First-principles data

Calculations on the F-43m InAs host with beryllium incorporated at 3.12% of the indium lattice positions (5.6×10²⁰ cm⁻³) (ordered neutral dopants, r2SCAN+rVV10 lattice parameters of the pristine host, spin-orbit coupling neglected) with LAK on r2SCAN geometries (remark: not checked against measurements) yield a band velocity relative to the undoped band's (corrected for the array's band folding, at the Fermi surface) of 0.97, a spectral weight kept by the unfolded band (at the Fermi surface) of 98 %, a share of the band on Be (at the Fermi surface) of 0.4 % and a share of the band on the replaced atom before doping (at the Fermi surface) of 0.8 %. With ωB97M-V//PBE0-D3(BJ), we obtain for gaseous RhCp(CO)(SMe2) a ground-state spin multiplicity of 1. With RPBE at r2SCAN's lattice, we obtain for a vacancy of O next to interstitial H in alpha-quartz SiO2 [P3221] (charge -1, C1 symmetry, local vibrational mode: the highest of 2, mainly a stretch of Si-H) a harmonic wavenumber of 1986 cm-1. With r2SCAN+rVV10, we obtain for a surface Ru atom (bonded to 9 Ru, and to 2 C of the adsorbate; level with the adsorbate-free surface's top heavy atom; one of 2 alike) beside the adsorbed product of the step Ru(EtCp)2 → C14H17Ru* + H* (Ru(EtCp)2 dissociates at a C-H bond of an ethyl's CH3) on clean (0001) surface of ruthenium (θ = 0.99 nm⁻²) (remark: the product may have lower forms) a shortest bond length Ru-Ru of 2.58 Å, a longest bond length Ru-Ru of 2.77 Å, a shortest bond length Ru-C (to the adsorbate) of 2.37 Å and a longest bond length Ru-C (to the adsorbate) of 2.62 Å. With HSE06 ΔSCF on r2SCAN+rVV10 geometries, we obtain for an I atom (in I2Si; bonded to Si, and to Si of the surface; one of 2 alike) of reacted SiI4 (split into I2Si (on Si) and 2 × I (on Si)) on bare Si(100), with buckled dimers (p(2×2)) (coverage 0.85 per nm²) (remark: not checked against measurements; other products may be lower) a core-level I 3d5/2 binding-energy shift (relative to I bonded to Si in gaseous SiI4) of -1.44 eV. With LDA on r2SCAN+rVV10 geometries, we obtain for an unsupported 6-cation-layer Hf$_{0.5}$Zr$_{0.5}$O$_2$ (110) slab cleaved from the tetragonal P42/nmc phase (planes indexed in a 3.6 × 3.6 × 5.2 Å lattice, alternating hafnium and zirconium planes, 2 Cl replacing oxygen at each of 1 site(s) per 26 Å² per face) (remark: not checked against measurements) an energy of the crystal that it was cut from relative to the bulk monoclinic (P21/c) phase of 84.7 meV per cation. With rev-vdW-DF2//r2SCAN+rVV10, we obtain for the reaction H(surface) + 1/2 I2(g) → I(surface) + 1/2 H2(g) on Si0.5Ge0.5(100)-(2×1), with one H on each dimer atom, after replacing 4.9 H per nm² by I (1.23 nm² cell) (remark: r2SCAN+rVV10 missed its lab check on metals; one random arrangement of the alloy) a mean reaction energy (from zero up to this coverage) of -0.95 eV. With transition-state theory on rev-vdW-DF2//r2SCAN+rVV10, we obtain for the reaction Ru(tmm)(CO)3 → Ru(tmm)(CO)2* + CO* (Ru(tmm)(CO)3 = tricarbonyl(trimethylenemethane)ruthenium) at a full inhibitor layer of pyridine (bound by pyridine → C5H4N* + H*; 3.8 per nm²), less one molecule per cell, on bare C54-TiSi2(001) (1.57 nm² cell, gas at 10 Pa) (remark: not checked against measurements; from a constrained structure, not a true saddle; the slab has a lower form; the top may be a constrained point on the way into the layer; with estimated vibrations) a log10 of the rate constant of the reaction from the adsorbed state in s⁻¹ (250 °C) of -11.1.